Computed values

## (0001) face of ruthenium with 25% of its hcp hollows filled by oxygen in a 2×2 superstructure, surface Ru atom (bonded to O and 9 Ru, and to Pt of the adsorbate; 1.1 Å below the adsorbate-free surface's top heavy atom; one of 3 alike) beside intact adsorbed Pt(MeCp)Me3, 0.99 nm⁻² coverage
r2SCAN+rVV10 results
remark: partly dissociated, with a bond stretched by over 18%
bond length Ru-O: 2.04 Å
shortest bond length Ru-Ru: 2.52 Å
longest bond length Ru-Ru: 2.88 Å
bond length Ru-Pt (to the adsorbate): 2.75 Å